According to r2SCAN+rVV10, V_O + N near the interface of amorphous Al2O3 on single-layer MoS2 (distance from interface 1 into the amorphous Al2O3: 1.5 Å) (remark: one site in one model; shallow levels aren't counted; includes a wider rearrangement of the stack; its depth differs with its charge) has a lowest-energy charge state when the Fermi level lies at the monolayer MoS2 valence-band edge of 1 e and an energetically most favourable defect charge with the Fermi level at the CB edge of a single MoS2 layer of -1 e.